With r2SCAN+rVV10, we obtain for a vacuum-separated ZrO<sub>2</sub> (-111) slab containing 6 cation layers and constructed from the monoclinic structure (space group P21/c) (2 Zr replaced by Sm in the middle of the film, with 1 O vacancy, per 44 Å² cell, no adsorbates) (remark: not checked against measurements) a mean effective coordination number of Sm of 6.65, a mean bond length of Sm of 2.330 Å, a mean Bader charge of Sm of 2.14 e, a shortest distance from Sm to Sm of 3.65 Å, a shortest distance from Sm to O vacancy of 1.85 Å and a mean change in the bond vectors far from the dopants of 0.07 Å.